Simulation summary

Calculations on an isolated Ru adatom on 2 ML of pseudomorphic Ti on Ta(110) with r2SCAN+rVV10 (remark: not checked against measurements; the program warned about an electronic state; the added element's arrangement is assumed) yield an adatom–surface atom exchange barrier, Eex of 1.075 eV. Calculations on a single Co adatom on Co(0001) with Sb in a quarter of its top layer with r2SCAN+rVV10 (remark: not checked against measurements; the adatom is metastable, as it's lower once it enters or rearranges the surface; the program warned about an electronic state; the added element's arrangement is assumed) yield an adatom–surface atom exchange barrier, Eex of 0.847 eV. With RPBE, we obtain for a single Co atom adsorbed on Mg(0001) (remark: the same calculation in r2SCAN+rVV10 missed its lab check on barriers; may be too low, as the atom has already sunk at this saddle) an adatom–surface atom exchange barrier, Eex of 0.406 eV.